beta-tin nitride (0001), film 5.2 angstroms in thickness; DFT-r2SCAN; CBM depth below vacuum 5.64 eV
zinc germanium nitride (11-20) in #160, film 9.7 angstroms in thickness; DFT-PBE; CBM depth below vacuum 5.05 eV
1T-tin diselenide in #164, two-dimensional (2D) nanosheet, 3-layer; PBE+D3(BJ); CBM depth below vacuum 5.28 eV [measured: SnSe2 (P-3m1): electron affinity = 5.18 eV (n-type)]
InGaAsSb in P3m1, (11-20) surface, 4.3 Å film; DFT-PBEsol; CBM depth below vacuum 3.83 eV
theta-alumina (001), film 10.9 angstroms in thickness; DFT (LDA); CBM depth below vacuum 4.21 eV [measured: Al2O3 (phase not stated): electron affinity = 1.92 eV]
In2SeS, Te on the Se site in a sheet, site fraction 1/9; DFT-PBEsol (remark: doubtful); CBM depth below vacuum 4.39 eV
germanium (110), 6.1 Å film with H-terminated surfaces; AM05; CBM depth below vacuum 3.27 eV
sodium platinum hydride (Na2PtH6) in #225, (110) facet, film 5.1 angstroms in thickness; TPSS; CBM depth below vacuum 1.79 eV